DFT results

Gd$_{2}$CN$_{2}$O$_{2}$ (P-3m1), +1.6% biaxial strain in the (0001) plane, other dimensions held
functional: GGA-PBEsol
largest spin moment on one atom: 6.782 μB
energy relative to the unstrained cell: 5.437 meV/atom
mean in-plane stress, positive in tension: 4.006 GPa

Hf5Os4Co (P4/mmm)
functional: vdW-DF3-opt2
volume: 16.7 Å³/atom

Ca$_{4}$Hf$_{3}$TiO$_{11}$ (Pm)
functional: PBEsol+DMFT
largest lasting moment of a d shell in the paramagnet: 0.973 μB
largest instantaneous moment of a d shell: 1.492 μB

NbNi$_{7}$ (P-6m2)
functional: GGA-PBEsol
bulk modulus: 231 GPa

Zr$_{2}$Ru$_{3}$PtSi$_{2}$Ge (Amm2)
functional: WC
remark: doubtful: the average over energy may be far from the value at the Fermi level itself, and can even change the other way
density of states within about 0.2 eV of the Fermi level: 0.608 states/eV per atom

C$_{8}$H$_{4}$Br$_{2}$O$_{2}$ (C2/c)
functional: LDA
calculated band gap: 3.15 eV

C$_{4}$H$_{8}$N$_{3}$O$_{4}$P (P1), at 1.5 GPa
functional: LDA
remark: doubtful
hole mass (harmonic mean over directions): 3.889 m_e

C$_{16}$H$_{28}$CuN$_{2}$O$_{2}$ (C2/c), -2.25% biaxial strain in the (100) plane
functional: r2SCAN+D3(BJ)
remark: doubtful
hole mass (harmonic mean over directions): 6.054 m_e

Lu$_{2}$C$_{2}$N$_{4}$O (C2/c)
functional: r2SCAN+rVV10
remark: doubtful: it includes the strain energy of another functional's geometry
energy of formation: -1.51 eV/atom

NbTa3Co7Cu (P3m1)
functional: PET-OMat-S (machine-learned potential)
bulk modulus: 205 GPa

C6H18N8O6S2 (P-1)
functional: MACE-MPA-0+D3(BJ) (machine-learned potential)
energy of formation: -0.69 eV/atom

Ga$_{7}$N$_{2}$P$_{5}$ (I-4m2), +0.75% uniaxial strain along [001]
functional: PET-OMat-S (machine-learned potential)
volume: 18.0 Å³/atom

CoOF (P4$_{1}$2$_{1}$2), spins 90° spiral
functional: HSE
net moment: 0.00 μB/atom

MoAu3 (R-3m)
functional: HSEsol
mean Fermi velocity: 6.720 10⁵ m/s
shear modulus (Hill average): 32.19 GPa
Young's modulus (Hill average): 91.71 GPa
elastic constant C11: 271.1 GPa
elastic constant C12: 226.5 GPa
elastic constant C13: 140.3 GPa

ScFe$_{2}$AlO$_{6}$ (P4/mmm)
functional: SevenNet-l3i5 (machine-learned potential)
volume: 11.2 Å³/atom

IrCuO$_{4}$ (I4$_{1}$md)
functional: GGA-PBEsol
energy of formation: -0.70 eV/atom